Within r2SCAN+rVV10, neutral antisite Ni on the S sublattice (next to 3 Co and 1 Ni) in cobalt nickel sulfide Co5NiS8 (space group I-4m2) (28-atom simulation cell) is found to have a density of states within about 0.4 eV of the Fermi level of 0.717 states/eV per atom. The neutral N vacancy (site 2 of 3) in Ti8C3N4 (space group C2/m) (30-atom simulation cell) was studied in r2SCAN+D3(BJ)-ATM, where its density of states within about 0.4 eV of the Fermi level equals 0.475 states/eV per atom. Hf4C2SiGe (space group P-6m2) was studied in r2SCAN+rVV10, where its density of states within about 0.4 eV of the Fermi level equals 0.344 states/eV per atom. A Fe substitutional on Ir in L12 TaIr3 (space group Pm-3m) (site fraction 1/24) was studied in PBEsol, where its density of states within about 0.4 eV of the Fermi level equals 0.474 states/eV per atom.